triclinic Ag1 Cr3 O8 [No. 2], neutral missing chromium atom (6-fold site), 36-atom supercell
functional: PBEsol+DMFT
maximum long-time d-shell magnetic moment in the paramagnetic phase: 2.761 μB
largest unscreened (instantaneous) d-shell local moment: 2.985 μB

A15 Nb3Al
functional: PBEsol+DMFT
maximum long-time d-shell magnetic moment in the paramagnetic phase: 0.192 μB
largest unscreened (instantaneous) d-shell local moment: 1.744 μB

tetragonal Au1 La2 Ni4 Sb3 [No. 115], neutral missing nickel atom (site 1 of 3), 30-atom supercell
functional: PBEsol+DMFT
maximum long-time d-shell magnetic moment in the paramagnetic phase: 0.070 μB
largest unscreened (instantaneous) d-shell local moment: 0.972 μB

rhombohedral Mn1 O6 Sc2 Ti1 [No. 146], vanadium atom occupying a titanium lattice site, 1 in every 4 substituted
functional: PBEsol+DMFT
maximum long-time d-shell magnetic moment in the paramagnetic phase: 4.785 μB
largest unscreened (instantaneous) d-shell local moment: 4.808 μB

Heusler MnCo2Sb [Fm-3m]
functional: PBEsol+DMFT
maximum long-time d-shell magnetic moment in the paramagnetic phase: 3.603 μB
largest unscreened (instantaneous) d-shell local moment: 3.738 μB

tetragonal Fe4 Sn6 Y1 [No. 121]
functional: PBEsol+DMFT
maximum long-time d-shell magnetic moment in the paramagnetic phase: 1.046 μB
largest unscreened (instantaneous) d-shell local moment: 2.013 μB
mass enhancement m*/m: 2.460

rhombohedral B2 Cr1 O6 Zn1 [No. 148], neutral missing chromium atom, 40-atom supercell
functional: PBEsol+DMFT
maximum long-time d-shell magnetic moment in the paramagnetic phase: 2.606 μB
largest unscreened (instantaneous) d-shell local moment: 2.900 μB

tetragonal B1 Co1 La1 N1 [No. 129], carbon atom occupying a boron lattice site, 1 in every 8 substituted
functional: PBEsol+DMFT
maximum long-time d-shell magnetic moment in the paramagnetic phase: 0.056 μB
largest unscreened (instantaneous) d-shell local moment: 1.406 μB

orthorhombic Ca3 N3 V1 [No. 63], lead atom occupying a vanadium lattice site, 1 in every 4 substituted
functional: PBEsol+DMFT
maximum long-time d-shell magnetic moment in the paramagnetic phase: 0.424 μB
largest unscreened (instantaneous) d-shell local moment: 1.630 μB

hexagonal Cr1 Rh2 (10-10) surface [No. 194], 4.6 Å thin film
functional: PBEsol+DMFT
maximum long-time d-shell magnetic moment in the paramagnetic phase: 1.584 μB
largest unscreened (instantaneous) d-shell local moment: 2.621 μB
mass enhancement m*/m: 1.905

tetragonal Fe6 Ni1 Pd1 Pt2 [No. 99]
functional: PBEsol+DMFT
maximum long-time d-shell magnetic moment in the paramagnetic phase: 2.626 μB
largest unscreened (instantaneous) d-shell local moment: 2.831 μB

cubic Ru2 W1 Zn1 [No. 225]
functional: PBEsol+DMFT
maximum long-time d-shell magnetic moment in the paramagnetic phase: 0.000 μB
largest unscreened (instantaneous) d-shell local moment: 1.463 μB
mass enhancement m*/m: 1.067

tetragonal Co8 Si1 (110) surface [No. 139], 5.2 Å thin film
functional: PBEsol+DMFT
maximum long-time d-shell magnetic moment in the paramagnetic phase: 1.397 μB
largest unscreened (instantaneous) d-shell local moment: 1.781 μB
mass enhancement m*/m: 4.089

NiAs-type IrSn [P63/mmc], Mn substituting for Ir, 5.56% Mn
functional: PBEsol+DMFT
maximum long-time d-shell magnetic moment in the paramagnetic phase: 3.591 μB
largest unscreened (instantaneous) d-shell local moment: 3.721 μB

cubic Fe2 Nb1 [No. 227]
functional: PBEsol+DMFT
maximum long-time d-shell magnetic moment in the paramagnetic phase: 0.582 μB
largest unscreened (instantaneous) d-shell local moment: 1.891 μB

tetragonal Fe2 In1 Zr2 [No. 127], tungsten atom occupying a zirconium lattice site, 1 in every 12 substituted
functional: PBEsol+DMFT
maximum long-time d-shell magnetic moment in the paramagnetic phase: 0.930 μB
largest unscreened (instantaneous) d-shell local moment: 1.943 μB

hexagonal Co3 Ir3 W2 [No. 187], neutral missing tungsten atom (site 1 of 2), 24-atom supercell
functional: PBEsol+DMFT
maximum long-time d-shell magnetic moment in the paramagnetic phase: 0.346 μB
largest unscreened (instantaneous) d-shell local moment: 1.527 μB

triclinic C6 Hf2 Nb1 Ta3 [No. 2], neutral tantalum on the hafnium site, 24-atom supercell
functional: PBEsol+DMFT
maximum long-time d-shell magnetic moment in the paramagnetic phase: 0.075 μB
largest unscreened (instantaneous) d-shell local moment: 1.658 μB

trigonal Cr3 N8 W5 [No. 156], carbon atom occupying a nitrogen lattice site (site 1 of 8), dopant: C, 4.17%
functional: PBEsol+DMFT
maximum long-time d-shell magnetic moment in the paramagnetic phase: 1.970 μB
largest unscreened (instantaneous) d-shell local moment: 2.517 μB

tetragonal Cr2 Hg1 Se4 [No. 141], aluminum atom occupying a mercury lattice site, 1 in every 4 substituted
functional: PBEsol+DMFT
maximum long-time d-shell magnetic moment in the paramagnetic phase: 3.377 μB
largest unscreened (instantaneous) d-shell local moment: 3.574 μB

D019 Fe3Ge [No. 194], lead atom occupying a germanium lattice site, dopant: Pb, 25%
functional: PBEsol+DMFT
maximum long-time d-shell magnetic moment in the paramagnetic phase: 1.506 μB
largest unscreened (instantaneous) d-shell local moment: 2.194 μB

rhombohedral Cr1 In1 O2 [No. 166], thallium atom occupying an indium lattice site, 1 in every 7 substituted
functional: PBEsol+DMFT
maximum long-time d-shell magnetic moment in the paramagnetic phase: 2.912 μB
largest unscreened (instantaneous) d-shell local moment: 3.060 μB

orthorhombic O8 Ti3 V1 [No. 71]
functional: PBEsol+DMFT
maximum long-time d-shell magnetic moment in the paramagnetic phase: 0.938 μB
largest unscreened (instantaneous) d-shell local moment: 1.534 μB

hexagonal Fe1 Ni1 [No. 194]
functional: PBEsol+DMFT
maximum long-time d-shell magnetic moment in the paramagnetic phase: 1.774 μB
largest unscreened (instantaneous) d-shell local moment: 2.364 μB